Relaxed structures from a DFT study of a free-standing (001) film of 6 cation layers cut from polar orthorhombic (Pca21) ZrO2; polar axis c, 1×2 cell, with 2 × (OH⁻ added on the positive face and H⁺ added on the negative face), doped with 2 Dy for Zr and 1 O vacancy per 53 Å² cell

They can include metastable forms, forms that only their symmetry keeps from distorting, and reference structures, such as a clean host or a free molecule. Many lattices were held, and may come from another functional. Learned potentials proposed many of the starting structures, and made any amorphous part.

A film (2 Dy, 4 H, 49 O and 22 Zr atoms), relaxed in r2SCAN+rVV10:
77
Lattice="5.0622 0 0 0 10.5463 0 0 0 30.6" pbc="T T F"
H 1.564 1.904 6.976
O 2.179 1.257 7.354
O 2.741 4.131 7.416
H 3.498 4.755 7.379
O 4.707 5.981 8.058
O 0.63 8.614 8.139
O 0.309 3.188 8.274
O 4.431 0.545 8.63
Zr 3.58 2.413 8.665
Zr 1.209 4.897 8.717
Zr 1.202 10.451 8.745
Zr 4.106 7.71 8.871
O 2.405 6.496 9.725
O 2.808 9.174 9.741
O 2.218 1.275 9.976
O 2.717 3.829 9.97
O 0.422 4.614 10.657
O 4.759 7.214 10.668
O 0.483 9.824 10.716
O 4.572 2.048 10.78
Zr 3.753 0.188 11.108
Zr 1.546 8.063 11.138
Zr 3.667 5.344 11.194
Zr 1.335 2.749 11.275
O 2.385 6.607 12.386
O 2.856 9.232 12.368
O 2.348 1.305 12.471
O 2.756 3.978 12.493
O 4.71 0.583 13.112
O 4.706 5.868 13.069
O 0.535 8.478 13.135
O 0.438 3.245 13.167
Zr 3.733 2.385 13.732
Zr 3.831 7.678 13.686
Zr 1.406 10.32 13.701
Zr 1.366 5.048 13.753
O 2.83 9.09 14.945
O 2.353 1.175 14.986
O 2.77 3.817 15.03
O 2.421 6.456 14.952
O 4.728 1.883 15.56
O 0.392 4.574 15.605
O 4.757 7.18 15.608
O 0.459 9.777 15.696
Zr 1.487 7.961 16.136
Zr 3.766 0.131 16.236
Zr 1.37 2.786 16.259
Zr 3.716 5.383 16.344
O 2.386 1.384 17.489
O 2.294 6.66 17.502
O 2.695 9.236 17.548
O 2.676 4.019 17.593
O 4.721 0.624 18.049
O 0.278 3.276 18.052
O 4.671 6.007 18.166
Zr 1.407 10.419 18.711
Zr 3.684 2.419 18.858
Zr 3.582 7.643 18.943
Zr 1.219 4.956 18.96
O 0.32 8.687 18.986
O 2.268 1.152 20.01
O 2.151 6.486 20.043
O 2.687 3.75 20.127
O 2.627 9.178 20.244
O 4.701 1.654 20.573
O 0.283 4.454 20.726
O 4.458 7.115 20.801
Zr 1.057 8.071 21.145
Zr 3.62 0.163 21.401
Dy 1.41 2.586 21.522
Dy 3.442 5.319 21.502
O 0.216 9.661 21.933
O 2.068 7.027 22.648
O 2.658 1.119 22.706
O 2.561 3.958 23.011
H 2.892 3.294 23.624
H 1.961 7.109 23.597

A film (2 Dy, 4 H, 49 O and 22 Zr atoms), relaxed in r2SCAN+rVV10:
77
Lattice="5.0622 0 0 0 10.5463 0 0 0 30.5" pbc="T T F"
H 1.481 1.839 6.991
O 2.094 1.195 7.376
O 2.647 4.073 7.436
H 3.405 4.696 7.399
O 4.617 5.918 8.08
O 0.535 8.554 8.159
O 0.22 3.128 8.304
O 4.343 0.489 8.666
Zr 3.49 2.356 8.688
Zr 1.12 4.838 8.743
Zr 1.113 10.388 8.769
Zr 4.013 7.647 8.893
O 2.314 6.433 9.749
O 2.718 9.113 9.761
O 2.128 1.217 9.999
O 2.631 3.77 9.988
O 0.338 4.553 10.69
O 4.669 7.146 10.687
O 0.397 9.763 10.734
O 4.482 1.991 10.819
Zr 3.666 0.127 11.129
Zr 3.583 5.279 11.219
Zr 1.451 7.998 11.16
Zr 1.253 2.686 11.303
O 2.297 6.542 12.413
O 2.767 9.163 12.39
O 2.263 1.238 12.494
O 2.672 3.911 12.5
O 4.627 0.518 13.132
O 4.607 5.793 13.124
O 0.426 8.408 13.122
O 0.367 3.179 13.211
Zr 3.668 2.31 13.743
Zr 3.723 7.62 13.725
Zr 1.318 10.23 13.713
Zr 1.299 5 13.775
O 2.285 1.1 15.011
O 2.714 3.753 15.002
O 2.309 6.4 14.995
O 2.719 9.02 14.98
O 4.637 1.826 15.635
O 4.663 7.105 15.632
O 0.358 9.731 15.632
O 0.37 4.496 15.667
Zr 3.674 0.029 16.258
Zr 1.336 2.666 16.255
Zr 3.667 5.306 16.276
Zr 1.339 7.95 16.266
O 2.706 3.891 17.502
O 2.294 6.544 17.544
O 2.697 9.17 17.535
O 2.297 1.259 17.551
O 4.651 0.524 18.149
O 0.344 3.181 18.11
O 4.609 5.824 18.231
O 0.354 8.443 18.221
Zr 3.721 2.317 18.805
Zr 1.318 4.959 18.766
Zr 1.327 10.27 18.803
Zr 3.666 7.627 18.85
O 2.744 3.763 19.96
O 2.282 1.111 20.091
O 2.218 6.386 20.086
O 2.741 9.106 20.059
O 0.385 4.465 20.637
O 4.633 1.824 20.722
O 0.328 9.797 20.752
O 4.483 7.132 20.902
Zr 3.683 5.208 21.115
Zr 3.639 0.086 21.257
Dy 1.354 7.996 21.357
Dy 1.504 2.756 21.463
O 2.795 4.35 22.581
O 2.768 9.205 22.72
O 2.797 1.328 22.846
H 3.287 2.064 23.236
H 2.571 9.719 23.509

A film (2 Dy, 4 H, 49 O and 22 Zr atoms), relaxed in r2SCAN+rVV10:
77
Lattice="5.0622 0 0 0 10.5463 0 0 0 30.7" pbc="T T F"
H 1.497 2.013 7.016
O 2.109 1.371 7.404
H 3.421 4.871 7.425
O 2.663 4.247 7.462
O 4.633 6.091 8.102
O 0.551 8.729 8.189
O 0.235 3.302 8.329
O 4.359 0.664 8.693
Zr 3.505 2.531 8.714
Zr 1.129 0.018 8.797
Zr 1.136 5.012 8.768
Zr 4.026 7.819 8.915
O 2.33 6.607 9.769
O 2.735 9.29 9.787
O 2.146 1.392 10.029
O 2.646 3.943 10.015
O 0.355 4.726 10.716
O 4.685 7.322 10.707
O 4.499 2.166 10.848
O 0.414 9.946 10.763
Zr 3.682 0.306 11.157
Zr 3.598 5.454 11.242
Zr 1.467 8.176 11.183
Zr 1.269 2.861 11.332
O 2.313 6.72 12.431
O 2.786 9.344 12.414
O 2.283 1.418 12.527
O 2.688 4.086 12.528
O 4.625 5.97 13.134
O 0.446 8.595 13.137
O 4.644 0.702 13.182
O 0.383 3.345 13.249
Zr 3.745 7.801 13.738
Zr 1.336 10.409 13.743
Zr 3.675 2.491 13.783
Zr 1.316 5.18 13.797
O 2.301 1.276 15.047
O 2.731 3.935 15.029
O 2.332 6.586 15.011
O 2.743 9.207 15.006
O 4.706 7.29 15.605
O 4.624 2.007 15.741
O 0.38 4.659 15.661
O 0.379 9.93 15.674
Zr 3.683 0.175 16.299
Zr 1.328 2.858 16.27
Zr 3.701 5.526 16.28
Zr 1.375 8.129 16.317
O 2.71 4.087 17.521
O 2.297 1.436 17.576
O 2.362 6.728 17.575
O 2.747 9.358 17.556
O 4.724 6.003 18.125
O 0.369 3.343 18.163
O 0.388 8.662 18.176
O 4.645 0.748 18.451
Zr 3.648 2.587 18.713
Zr 1.36 5.169 18.846
Zr 3.78 7.725 18.949
Zr 1.394 10.392 18.86
O 2.792 3.902 20.024
O 2.312 6.525 20.115
O 2.819 9.245 20.071
O 2.391 1.35 20.196
O 0.389 4.537 20.64
O 0.473 9.931 20.73
O 4.664 7.271 20.784
Zr 3.838 0.205 21.201
Zr 1.419 2.959 21.343
Dy 3.599 5.365 21.522
Dy 1.501 8.072 21.465
O 4.724 1.928 21.591
O 2.358 3.845 22.717
O 2.865 9.805 22.744
O 2.402 6.732 22.994
H 2.047 6.049 23.573
H 3.028 9.71 23.684

A film (2 Dy, 4 H, 49 O and 22 Zr atoms), relaxed in r2SCAN+rVV10:
77
Lattice="5.0622 0 0 0 10.5463 0 0 0 31" pbc="T T F"
H 1.876 1.844 6.999
H 3.155 5.117 7.574
O 2.17 1.487 7.845
O 2.444 4.523 7.868
O 5.018 9.333 8.005
O 4.727 6.446 8.074
O 4.954 3.593 8.155
Zr 1.018 0.054 9.02
Zr 3.395 2.869 9.081
Zr 0.797 5.107 9.058
Zr 4.102 7.944 9.211
O 4.57 1.229 9.693
O 2.496 9.335 9.857
O 2.538 6.714 10.108
O 2.134 1.407 10.422
O 2.188 4.023 10.359
O 0.018 6.674 10.615
O 0.002 9.345 10.601
O 4.74 3.927 10.695
Zr 3.588 0.23 11.356
Zr 3.512 5.41 11.541
Zr 1.443 8.073 11.459
Zr 1.228 2.75 11.814
O 5.015 1.053 12.547
O 2.789 9.27 12.561
O 2.67 3.948 12.817
O 2.271 6.697 12.765
O 2.519 1.383 12.87
O 4.595 5.958 13.173
O 0.321 8.596 13.212
O 0.318 3.372 13.542
Zr 3.782 7.677 14.01
Zr 3.699 2.49 14.137
Dy 1.302 10.426 14.077
Dy 1.256 5.228 14.295
O 2.848 9.087 15.34
O 2.519 1.202 15.444
O 2.822 3.801 15.467
O 2.618 6.512 15.453
O 4.965 1.653 15.673
O 5.047 6.913 15.67
O 0.394 9.64 15.984
O 0.434 4.398 16.313
Zr 3.798 0.036 16.63
Zr 1.476 7.96 16.595
Zr 1.45 2.64 16.684
Zr 3.775 5.357 16.744
O 2.458 1.27 17.953
O 2.84 3.888 17.98
O 2.403 6.562 17.976
O 2.826 9.2 18.048
O 0.387 8.391 18.337
O 4.862 0.654 18.374
O 4.717 5.893 18.639
O 0.461 3.148 18.67
Zr 3.784 2.302 19.23
Zr 1.391 5 19.154
Zr 1.376 10.207 19.156
Zr 3.816 7.683 19.368
O 2.702 3.702 20.447
O 2.37 1.07 20.473
O 2.282 6.284 20.505
O 4.998 9.404 20.473
O 2.495 9.01 20.812
O 4.795 1.574 21.204
O 4.633 6.931 21.23
O 0.207 4.263 21.28
Zr 1.495 2.657 21.731
Zr 3.472 5.166 21.768
Zr 3.806 10.463 21.771
Zr 0.987 8.09 21.912
O 2.328 0.98 23.016
O 2.532 3.876 22.976
O 4.953 9.328 23.019
O 2.285 6.823 23.063
H 2.402 1.121 23.964
H 2.199 6.629 24.001

A film (2 Dy, 4 H, 49 O and 22 Zr atoms), relaxed in r2SCAN+rVV10:
77
Lattice="5.0622 0 0 0 10.5463 0 0 0 31" pbc="T T F"
H 1.951 1.918 7.004
H 3.267 5.15 7.593
O 2.265 1.533 7.83
O 2.55 4.56 7.879
O 0.036 9.358 7.973
O 4.877 6.49 8.091
O 0.007 3.651 8.211
Zr 1.109 0.068 8.983
Zr 3.496 2.893 9.074
Zr 0.928 5.172 9.098
Zr 4.186 7.981 9.207
O 4.658 1.251 9.647
O 2.589 9.364 9.816
O 2.623 6.712 10.072
O 2.217 1.431 10.413
O 2.321 4.041 10.387
O 0.091 9.366 10.553
O 0.079 6.697 10.656
O 4.855 3.936 10.772
Zr 3.678 0.254 11.325
Zr 3.597 5.444 11.542
Zr 1.512 8.106 11.488
Zr 1.298 2.743 11.796
O 0.081 1.076 12.464
O 2.866 9.344 12.523
O 2.296 6.606 12.732
O 2.654 1.444 12.875
O 2.669 4.035 12.875
O 0.475 8.626 13.136
O 4.736 5.855 13.272
O 0.429 3.332 13.611
Dy 1.33 10.46 14.034
Dy 3.8 7.799 14.106
Zr 3.717 2.566 14.202
Zr 1.317 5.18 14.179
O 2.457 1.294 15.449
O 2.744 3.879 15.438
O 2.37 6.465 15.429
O 2.663 9.181 15.453
O 4.887 1.712 15.743
O 0.184 9.647 15.815
O 4.848 6.995 15.933
O 0.339 4.466 16.066
Zr 3.711 0.085 16.642
Zr 1.355 8.037 16.631
Zr 1.373 2.742 16.66
Zr 3.704 5.445 16.715
O 2.358 1.368 17.964
O 2.735 3.984 17.964
O 2.338 6.662 17.984
O 2.735 9.294 18.108
O 0.289 8.539 18.337
O 4.778 0.733 18.394
O 0.339 3.287 18.557
O 4.656 5.981 18.643
Zr 3.706 2.39 19.2
Zr 1.32 5.093 19.174
Zr 1.302 10.315 19.199
Zr 3.737 7.769 19.368
O 2.643 3.788 20.437
O 2.32 1.175 20.492
O 2.231 6.382 20.509
O 4.936 9.488 20.505
O 2.429 9.112 20.855
O 4.753 1.665 21.199
O 0.164 4.353 21.231
O 4.581 7.021 21.24
Zr 1.448 2.746 21.738
Zr 3.754 0.015 21.788
Zr 3.425 5.261 21.752
Zr 0.923 8.188 21.942
O 2.276 1.083 23.034
O 2.484 3.979 22.97
O 4.893 9.43 23.048
O 2.229 6.904 23.07
H 2.343 1.217 23.983
H 2.126 6.669 23.996

A film (2 Dy, 4 H, 49 O and 22 Zr atoms), relaxed in r2SCAN+rVV10:
77
Lattice="5.0622 0 0 0 10.5463 0 0 0 31.1" pbc="T T F"
H 1.933 1.96 7.023
H 3.224 5.229 7.608
O 2.235 1.597 7.863
O 2.511 4.634 7.896
O 0.021 9.436 8.024
O 4.803 6.556 8.107
O 5.026 3.705 8.191
Zr 1.082 0.158 9.042
Zr 3.461 2.969 9.099
Zr 0.869 5.223 9.089
Zr 4.166 8.06 9.239
O 4.628 1.333 9.702
O 2.561 9.439 9.875
O 2.6 6.81 10.135
O 2.192 1.515 10.443
O 2.275 4.129 10.393
O 0.068 9.458 10.614
O 4.812 4.034 10.731
O 0.076 6.787 10.653
Zr 3.647 0.342 11.38
Zr 1.501 8.183 11.5
Zr 3.576 5.516 11.562
Zr 1.287 2.871 11.836
O 0.021 1.179 12.552
O 2.825 9.404 12.581
O 2.377 6.791 12.799
O 2.583 1.53 12.89
O 2.656 4.15 12.882
O 4.768 6.009 13.213
O 0.353 8.697 13.191
O 0.365 3.522 13.549
Zr 3.849 7.764 14.078
Dy 1.345 10.527 14.098
Zr 3.768 2.57 14.189
Zr 1.291 5.292 14.319
O 2.808 3.833 15.419
O 2.557 6.56 15.376
O 2.875 9.136 15.369
O 2.582 1.252 15.471
O 5.021 1.708 15.644
O 0.029 7.025 15.606
O 0.404 9.716 15.947
O 0.54 4.486 16.056
Zr 1.488 8.036 16.621
Zr 3.828 0.085 16.673
Zr 1.47 2.735 16.678
Dy 3.804 5.413 16.807
O 2.436 1.339 17.972
O 2.723 3.917 18.034
O 2.33 6.689 18.05
O 2.793 9.296 18.07
O 0.309 8.532 18.288
O 4.859 0.768 18.391
O 0.321 3.339 18.516
O 4.71 6.025 18.83
Zr 3.74 2.406 19.222
Zr 1.372 5.1 19.242
Zr 1.361 10.3 19.181
Zr 3.802 7.788 19.427
O 2.354 1.177 20.501
O 2.701 3.797 20.49
O 4.988 9.474 20.489
O 2.27 6.395 20.589
O 2.482 9.12 20.843
O 4.805 1.673 21.213
O 0.222 4.35 21.274
O 4.611 7.051 21.352
Zr 3.815 0.024 21.787
Zr 1.507 2.747 21.779
Zr 3.485 5.27 21.806
Zr 0.997 8.192 21.976
O 2.54 3.982 23.016
O 4.975 9.478 23.047
O 2.354 1.081 23.053
O 2.269 6.933 23.141
H 2.44 1.213 24.001
H 2.183 6.734 24.077

A film (2 Dy, 4 H, 49 O and 22 Zr atoms), relaxed in r2SCAN+rVV10:
77
Lattice="5.0622 0 0 0 10.5463 0 0 0 31.2" pbc="T T F"
H 1.967 1.49 6.98
O 2.181 1.309 7.899
H 3.213 5.066 7.86
O 2.465 4.465 8.03
O 0.007 9.232 8.202
O 4.825 6.359 8.412
O 5.037 3.559 8.632
Zr 3.341 2.721 9.109
Zr 1.055 10.522 9.227
Zr 0.949 5.113 9.427
Zr 4.156 7.919 9.458
O 4.58 1.166 9.798
O 2.558 9.275 10.08
O 2.561 6.628 10.34
O 2.167 1.379 10.525
O 2.578 3.92 10.561
O 0.08 9.348 10.803
O 0.044 6.769 10.938
O 0.118 4.161 11.221
Zr 3.674 0.255 11.54
Zr 1.518 8.085 11.719
Zr 3.644 5.418 11.79
Zr 1.397 2.727 12.059
O 0.126 1.071 12.624
O 2.872 9.289 12.778
O 2.692 1.376 13.005
O 2.399 6.7 13.022
O 2.729 4.115 13.062
O 0.388 8.584 13.432
O 4.741 5.896 13.593
O 0.713 3.252 13.956
Dy 1.421 10.468 14.243
Zr 3.831 7.749 14.312
Dy 3.804 2.596 14.449
Zr 1.38 5.163 14.447
O 2.443 6.551 15.614
O 2.83 9.136 15.561
O 2.457 1.255 15.704
O 2.769 4.003 15.731
O 4.863 7.122 16.044
O 0.348 9.771 16.104
O 4.877 1.811 16.254
O 0.387 4.573 16.31
Zr 1.414 8.098 16.83
Zr 3.784 0.146 16.904
Zr 1.442 2.794 16.902
Zr 3.735 5.486 16.946
O 2.4 1.417 18.213
O 2.795 4.046 18.227
O 2.379 6.713 18.187
O 2.763 9.327 18.282
O 0.325 8.573 18.533
O 4.782 0.734 18.728
O 0.403 3.325 18.817
O 4.712 6.033 18.845
Zr 3.762 2.437 19.443
Zr 1.363 5.13 19.415
Zr 1.361 10.356 19.425
Zr 3.793 7.811 19.587
O 2.367 1.21 20.734
O 2.694 3.823 20.687
O 2.294 6.419 20.729
O 5.001 9.507 20.733
O 2.489 9.143 21.051
O 4.802 1.709 21.466
O 0.218 4.394 21.468
O 4.643 7.049 21.451
Zr 3.811 0.049 22.01
Zr 1.504 2.78 21.986
Zr 3.478 5.295 21.989
Zr 0.979 8.222 22.157
O 2.541 4.015 23.215
O 2.334 1.101 23.269
O 2.292 6.939 23.287
O 4.945 9.454 23.269
H 2.4 1.218 24.22
H 2.204 6.722 24.22

A film (2 Dy, 4 H, 49 O and 22 Zr atoms), relaxed in r2SCAN+rVV10:
77
Lattice="5.0622 0 0 0 10.5463 0 0 0 31.2" pbc="T T F"
H 1.925 1.584 7.014
O 2.211 1.319 7.893
H 3.267 5.056 7.909
O 2.518 4.456 8.079
O 0.061 9.189 8.172
O 4.901 6.334 8.427
O 0.036 3.551 8.724
Zr 3.385 2.711 9.125
Zr 1.099 10.481 9.177
Zr 4.18 7.881 9.449
Zr 1.008 5.126 9.495
O 4.618 1.113 9.716
O 2.595 9.261 10.046
O 2.599 6.595 10.34
O 2.258 1.389 10.542
O 2.658 3.909 10.626
O 0.098 9.296 10.748
O 0.045 6.735 10.97
O 0.203 4.164 11.31
Zr 3.749 0.222 11.497
Zr 1.532 8.072 11.72
Zr 3.682 5.388 11.886
Zr 1.459 2.718 12.054
O 0.336 0.978 12.399
O 2.884 9.333 12.707
O 2.329 6.595 12.985
O 2.797 1.369 13.098
O 2.758 3.979 13.178
O 0.535 8.706 13.404
O 4.753 5.9 13.676
O 0.48 3.188 13.974
Zr 1.368 10.532 14.111
Dy 3.769 7.876 14.33
Zr 1.391 5.129 14.439
Zr 3.793 2.41 14.651
O 4.622 0.305 14.849
O 2.12 1.371 15.609
O 2.348 9.216 15.556
O 2.786 3.935 15.71
O 2.367 6.523 15.672
O 0.394 4.699 16.348
O 4.692 7.464 16.413
O 4.566 2.129 16.658
Dy 3.699 0.048 16.871
Zr 1.356 2.83 16.948
Zr 3.689 5.521 16.969
Zr 1.428 8.096 17.029
O 0.591 9.903 17.634
O 2.701 4.081 18.225
O 2.398 1.387 18.262
O 2.256 6.646 18.27
O 2.886 9.13 18.434
O 0.376 3.292 18.918
O 4.657 6.06 18.896
Zr 3.631 2.533 19.447
Zr 1.272 5.087 19.523
Zr 1.429 10.38 19.502
Zr 3.644 7.702 19.738
O 4.688 0.765 20.008
O 0.439 8.587 19.957
O 2.741 3.901 20.742
O 2.292 1.395 20.837
O 2.259 6.46 20.808
O 2.676 9.272 21.06
O 0.281 4.482 21.44
O 4.531 7.055 21.713
Zr 3.884 0.367 22.002
Zr 1.137 8.081 21.974
Zr 3.521 5.295 22.092
Zr 1.521 2.823 22.203
O 4.803 2.035 22.491
O 0.177 9.639 22.695
O 2.266 6.904 23.344
O 2.446 1.144 23.399
O 2.571 4.089 23.359
H 2.878 1.523 24.172
H 1.976 6.542 24.186

A film (2 Dy, 4 H, 49 O and 22 Zr atoms), relaxed in r2SCAN+rVV10:
77
Lattice="5.0622 0 0 0 10.5463 0 0 0 30.6" pbc="T T F"
H 1.657 1.996 6.992
O 2.261 1.357 7.398
H 3.554 4.874 7.436
O 2.797 4.248 7.476
O 4.765 6.092 8.086
O 0.682 8.725 8.241
O 0.372 3.3 8.328
O 4.495 0.658 8.725
Zr 3.639 2.54 8.727
Zr 1.274 0.028 8.805
Zr 1.258 5.014 8.773
Zr 4.143 7.806 8.917
O 2.45 6.611 9.78
O 2.87 9.291 9.77
O 2.273 1.409 10.017
O 2.772 3.956 10.032
O 0.462 4.743 10.711
O 4.795 7.336 10.721
O 4.636 2.175 10.819
O 0.585 9.97 10.815
Zr 3.837 0.315 11.13
Zr 1.585 8.159 11.166
Zr 1.388 2.89 11.332
Zr 3.709 5.459 11.293
O 2.386 6.731 12.441
O 2.899 9.341 12.372
O 2.445 1.435 12.478
O 2.782 4.101 12.565
O 4.757 0.681 13.187
O 0.457 3.351 13.218
O 4.714 5.991 13.165
O 0.501 8.641 13.258
Zr 1.531 10.454 13.592
Zr 3.791 2.474 13.849
Zr 1.387 5.155 13.836
Zr 3.789 7.798 13.801
O 2.259 1.296 15.006
O 2.392 6.503 15.015
O 2.657 9.244 14.974
O 2.789 3.897 15.099
O 4.752 1.954 15.634
O 0.44 4.668 15.747
O 4.575 7.397 15.697
Zr 1.418 2.76 16.316
Zr 3.71 5.5 16.329
Dy 3.684 0.11 16.402
Dy 1.413 8.082 16.441
O 0.618 10.119 17.104
O 2.77 4.048 17.641
O 2.317 6.561 17.688
O 2.552 1.435 17.753
O 2.918 9.155 17.964
O 0.317 3.224 18.085
O 4.705 6.118 18.197
Zr 1.258 5.026 18.726
Zr 1.446 10.39 18.981
Zr 3.693 2.647 19.113
Zr 3.578 7.614 19.177
O 0.324 8.629 19.435
O 4.895 0.947 19.806
O 2.266 3.814 20.126
O 2.101 6.349 20.179
O 2.428 1.318 20.31
O 4.762 3.909 20.646
O 2.597 9.138 20.577
O 4.473 6.75 21.047
Zr 0.998 7.94 21.371
Zr 3.207 5.102 21.471
Zr 3.784 0.232 21.609
Zr 1.227 2.519 21.63
O 0.072 9.413 22.278
O 4.643 1.783 22.42
O 2.197 3.883 22.683
O 2.14 6.719 22.72
O 2.127 0.768 22.784
H 1.399 0.137 22.933
H 1.887 6.455 23.608

A film (2 Dy, 4 H, 49 O and 22 Zr atoms), relaxed in r2SCAN+rVV10:
77
Lattice="5.0622 0 0 0 10.5463 0 0 0 31" pbc="T T F"
H 4.51 6.241 7.002
O 2.135 1.728 7.919
H 1.411 2.406 7.881
O 4.633 6.493 7.919
O 1.875 8.948 8.136
O 0.158 3.475 8.395
O 4.486 0.38 8.599
Dy 3.846 8.285 9.048
Zr 3.837 2.303 9.095
Zr 1.371 10.54 9.078
Dy 1.012 5.344 9.258
O 2.748 3.936 10.162
O 2.51 6.714 10.216
O 2.395 1.288 10.457
O 2.653 9.358 10.522
O 4.98 6.962 10.623
O 0.186 9.603 10.712
O 4.827 1.851 10.948
O 0.34 4.495 11.14
Zr 3.665 5.485 11.524
Zr 1.4 8.075 11.545
Zr 1.461 2.819 11.6
Zr 3.75 0.168 11.666
O 2.791 4.031 12.839
O 2.363 6.653 12.831
O 2.38 1.393 12.938
O 2.769 9.286 12.975
O 4.729 5.989 13.416
O 0.366 8.608 13.386
O 4.758 0.676 13.501
O 0.448 3.287 13.573
Zr 1.359 5.096 14.109
Zr 3.748 7.73 14.142
Zr 3.759 2.465 14.169
Zr 1.398 10.361 14.183
O 2.766 3.865 15.419
O 2.37 6.474 15.402
O 2.377 1.211 15.458
O 2.78 9.112 15.513
O 4.724 1.922 16.033
O 4.755 7.17 15.953
O 0.396 9.831 15.994
O 0.399 4.585 16.057
Zr 3.747 0.135 16.705
Zr 1.384 2.792 16.671
Zr 3.719 5.442 16.692
Zr 1.375 8.024 16.686
O 2.37 1.4 17.97
O 2.751 4.027 17.964
O 2.368 6.681 17.982
O 2.776 9.317 18.14
O 0.342 8.543 18.394
O 4.767 0.733 18.493
O 0.372 3.321 18.577
O 4.686 6.008 18.62
Zr 3.73 2.424 19.2
Zr 1.336 5.122 19.19
Zr 1.334 10.338 19.226
Zr 3.764 7.789 19.387
O 2.679 3.818 20.444
O 2.346 1.211 20.503
O 2.282 6.41 20.503
O 4.967 9.522 20.542
O 2.455 9.147 20.881
O 4.774 1.715 21.241
O 0.205 4.397 21.226
O 4.622 7.048 21.25
Zr 1.478 2.78 21.747
Zr 3.781 0.059 21.809
Zr 3.459 5.29 21.758
Zr 0.942 8.236 21.971
O 2.288 1.113 23.047
O 2.518 4.012 22.978
O 2.255 6.925 23.071
O 4.906 9.467 23.078
H 2.344 1.239 23.998
H 2.143 6.663 23.989

A film (2 Dy, 4 H, 49 O and 22 Zr atoms), relaxed in r2SCAN+rVV10:
77
Lattice="5.0622 0 0 0 10.5463 0 0 0 30.9" pbc="T T F"
H 4.355 5.871 7.02
H 1.46 2.33 7.739
O 2.186 1.654 7.783
O 4.498 6.274 7.878
O 1.212 8.733 8.244
O 0.232 3.439 8.295
O 4.489 0.399 8.603
Zr 3.851 2.343 9.009
Dy 4.162 8.204 8.959
Zr 1.355 10.52 8.993
Dy 1.115 5.33 9.15
O 2.797 3.923 10.049
O 2.617 6.678 10.145
O 2.806 9.337 10.266
O 2.389 1.289 10.351
O 0.034 6.988 10.531
O 0.348 9.69 10.766
O 4.82 1.921 10.876
O 0.418 4.516 11.016
Zr 3.745 5.476 11.439
Zr 1.564 8.089 11.407
Zr 3.793 0.188 11.518
Zr 1.498 2.814 11.508
O 2.852 4.033 12.721
O 2.451 6.666 12.731
O 2.442 1.393 12.826
O 2.862 9.29 12.796
O 4.803 5.977 13.313
O 0.486 8.578 13.317
O 4.818 0.673 13.388
O 0.516 3.295 13.462
Zr 1.441 5.107 14.009
Zr 3.848 7.739 14.029
Zr 1.462 10.355 14.045
Zr 3.829 2.459 14.052
O 2.444 1.214 15.337
O 2.842 3.869 15.301
O 2.454 6.48 15.293
O 2.863 9.124 15.368
O 4.835 7.175 15.846
O 4.793 1.933 15.916
O 0.481 4.593 15.946
O 0.478 9.842 15.878
Zr 3.823 0.144 16.578
Zr 1.461 2.794 16.553
Zr 3.798 5.447 16.58
Zr 1.46 8.036 16.56
O 2.449 1.406 17.85
O 2.828 4.031 17.845
O 2.446 6.689 17.865
O 2.854 9.323 18.008
O 0.424 8.548 18.274
O 4.845 0.74 18.371
O 0.45 3.326 18.459
O 4.761 6.012 18.508
Zr 3.809 2.43 19.081
Zr 1.415 5.129 19.071
Zr 1.413 10.344 19.102
Zr 3.844 7.798 19.268
O 2.758 3.825 20.325
O 2.424 1.218 20.384
O 2.359 6.418 20.386
O 5.047 9.53 20.421
O 2.536 9.153 20.755
O 4.853 1.722 21.121
O 0.285 4.404 21.107
O 4.7 7.057 21.131
Zr 1.558 2.787 21.628
Zr 3.539 5.298 21.638
Zr 3.86 0.066 21.689
Zr 1.022 8.242 21.85
O 2.371 1.122 22.929
O 2.598 4.02 22.859
O 2.334 6.935 22.953
O 4.986 9.474 22.957
H 2.431 1.251 23.88
H 2.229 6.681 23.874
